Computed values

* AsCdCsO₄ (P2₁/m): r²SCAN with the gap of HSE06, with independent particles imaginary refractive index k of the film at 193 nm 0.30, film refractive index at 193 nm 1.93
* Al₄Co₅Fe (R3̄m): r²SCAN, with independent particles imaginary refractive index k of the film at 193 nm 1.94, film refractive index at 193 nm 2.14, thickness giving an optical density (OD) of 3 at a wavelength of 193 nm 54 nm
* Fe₈Zn (I4/mmm): r²SCAN, with independent particles imaginary refractive index k of the film at 193 nm 1.27, film refractive index at 193 nm 1.24
* ErGe₆Mn₆ (P6/mmm): r²SCAN, with independent particles imaginary refractive index k of the film at 193 nm 2.53, film refractive index at 193 nm 1.71, thickness giving an optical density (OD) of 3 at a wavelength of 193 nm 42 nm
* Au₆LiMg₈ (R3̄): r²SCAN, with independent particles imaginary refractive index k of the film at 193 nm 1.31, film refractive index at 193 nm 0.77, thickness giving an optical density (OD) of 3 at a wavelength of 193 nm 88 nm
* InPdTb (P6̄2m): r²SCAN, with independent particles imaginary refractive index k of the film at 193 nm 1.69, film refractive index at 193 nm 1.16, thickness giving an optical density (OD) of 3 at a wavelength of 193 nm 66 nm
* Bi₃TeTm₄ (Cmmm): r²SCAN+rVV10, with independent particles imaginary refractive index k of the film at 193 nm 2.10, film refractive index at 193 nm 1.64
* Bi₂K₄Zn (R3̄m): r²SCAN+rVV10 with the gap of HSE06, with independent particles imaginary refractive index k of the film at 193 nm 1.34, film refractive index at 193 nm 0.73